Calculated properties

Calculations on GeMg₄O₈Si (I4̄) with HSE (remark: doubtful: it includes the strain energy of another functional's geometry) yield a formation energy referenced to the I4̄2d phases of Mg₂SiO₄ and Mg₂GeO₄ of 4.252 meV/atom.